| Compound | Space group | System | Theory | Remark | Result |
|---|---|---|---|---|---|
| the reaction Ni(PF3)2* → Ni(PF3)* + PF3* on Si-terminated NiSi2(111) | - | - | optB88-vdW//rev-vdW-DF2 | this method puts whole depositions too far uphill | reaction energy relative to isolated adsorbed species, without coadsorbate interactions 0.02 eV |
| diamond cubic silicon | Fd-3m | substitutional Nb, charge -1, spin 1, about Td symmetry, nucleus: Nb with 4 Si at 2.50 Å, part of the defect and with the most spin | r2SCAN on HSE06 geometries | not checked against measurements | ⁹³Nb quadrupole coupling constant e²Qq/h 0.00 MHz |
| surface-hydroxylated m-HfO2(-111) (2.3 OH_t and 2.3 OH_br per nm²) | - | surface Hf atom (bonded to 6 O, and to O of the adsorbate; 2.0 Å below the adsorbate-free surface's top heavy atom) beside intact adsorbed acetone, coverage = 0.76/nm2 | PBEsol ΔSCF on r2SCAN+rVV10 geometries | its lab check passed, but had no case like this; a bond of the surface opens; less sure for a transition metal in a compound | EB(Hf 4f7/2) − EB(substrate Hf 4f7/2) -0.03 eV |
| gas-phase reaction Si(CH3)3(OC(CH3)(CHC(CH3)(O))) → Si(CH3)3(OH) + CH3C(O)CHCCH2 | - | - | rev-vdW-DF2//PBE0-D3(BJ) | the same calculation in ωB97M-V missed its lab check on main-group barriers | enthalpy of activation at 298 K for a single step 277.4 kJ/mol |